## rhombohedral Pd3ZnIn3 (R-3m, no. 166)
DFT (r2SCAN) results
minimum palladium–indium bond distance d_min: 2.75 Å
minimum palladium–zinc bond distance d_min: 2.75 Å

## monoclinic Rb2SrThS4 (P2/m, no. 10)
r2SCAN+rVV10 results
minimum thorium–sulfur bond distance d_min: 2.76 Å
minimum strontium–sulfur bond distance d_min: 2.98 Å
minimum rubidium–sulfur bond distance d_min: 3.27 Å

## LiRaBS3 (P21/c)
DFT (r2SCAN) results
minimum boron–sulfur bond distance d_min: 1.81 Å
minimum lithium–sulfur bond distance d_min: 2.44 Å
minimum radium–sulfur bond distance d_min: 3.25 Å

## hexagonal ErCuAl (P-62m, no. 189)
DFT (r2SCAN) results
minimum copper–aluminum bond distance d_min: 2.57 Å
minimum erbium–copper bond distance d_min: 2.88 Å

## tetragonal Ba2AgZn3Ga4 (P-4m2, no. 115)
DFT (r2SCAN) results
minimum silver–gallium bond distance d_min: 2.65 Å
minimum zinc–gallium bond distance d_min: 2.65 Å
minimum barium–zinc bond distance d_min: 3.48 Å

## hexagonal Mg2IrSn (P6_3/mmc, no. 194)
DFT (r2SCAN) results
minimum iridium–tin bond distance d_min: 2.62 Å
minimum magnesium–iridium bond distance d_min: 2.81 Å

## rhombohedral Cs2B12Cl12 (R-3, no. 148)
DFT (r2SCAN) results
nearest-neighbour spacing d(B–B): 1.78 Å
minimum boron–chlorine bond distance d_min: 1.79 Å
minimum cesium–chlorine bond distance d_min: 3.62 Å

## Ca5CuGa4 (P4/mmm)
DFT (r2SCAN) results
minimum calcium–copper bond distance d_min: 3.11 Å
minimum calcium–gallium bond distance d_min: 3.13 Å

## monoclinic Ce2Cu2Cd (C2/m, no. 12)
DFT (r2SCAN) results
nearest-neighbour spacing d(Cu–Cu): 2.54 Å
minimum copper–cadmium bond distance d_min: 2.94 Å
minimum cerium–copper bond distance d_min: 3.00 Å

## monoclinic Tl4YCl7 (C2/m, no. 12)
r2SCAN+rVV10 results
minimum yttrium–chlorine bond distance d_min: 2.61 Å
minimum thallium–chlorine bond distance d_min: 2.81 Å

## monoclinic Ni6(P3O10)(P2O7)2 (P2_1/m, no. 11)
r2SCAN+U results
minimum phosphorus–oxygen bond distance d_min: 1.49 Å
minimum nickel–oxygen bond distance d_min: 1.97 Å

## orthorhombic Ba5SrMg6 (Immm, no. 71)
DFT (r2SCAN) results
minimum strontium–magnesium bond distance d_min: 3.68 Å
minimum barium–magnesium bond distance d_min: 3.73 Å

## monoclinic C14H12Br2N2Pb (C2/c, no. 15)
r2SCAN+rVV10 results
minimum hydrogen–carbon bond distance d_min: 1.08 Å
minimum nitrogen–carbon bond distance d_min: 1.33 Å
nearest-neighbour spacing d(C–C): 1.36 Å
minimum nitrogen–lead bond distance d_min: 2.60 Å
minimum hydrogen–bromine bond distance d_min: 2.72 Å

## tetragonal Ti2MnCo (P4/mmm, no. 123)
DFT (r2SCAN) results
minimum titanium–manganese bond distance d_min: 2.54 Å
minimum titanium–cobalt bond distance d_min: 2.59 Å

## triclinic C6H9CdCl2N3S (P-1, no. 2)
r2SCAN+rVV10 results
minimum cadmium–nitrogen bond distance d_min: 2.33 Å
minimum cadmium–chlorine bond distance d_min: 2.48 Å

## C5H5Br5 (P21/c)
r2SCAN+rVV10 results
minimum carbon–hydrogen bond distance d_min: 1.09 Å
minimum carbon–bromine bond distance d_min: 1.94 Å